Formula & Space group & Method & Remark & Formation energy [eV per atom] \\
\hline
BaPbSn2O6 & Pm & MACE-MPA-0 (machine-learned potential) & - & -1.92 \\
CsLiTa$_{2}$O$_{6}$ & Pmm2, orthorhombic & r²SCAN & doubtful: it includes the strain energy of another functional's geometry & -2.80 \\
Cu$_{3}$AgBr$_{4}$ & P-43m, cubic & PBE+D3(BJ) & doubtful: it includes the strain energy of another functional's geometry & -0.33 \\
HfWSi$_{4}$ & Amm2, orthorhombic & GGA-PBE & - & -0.21 \\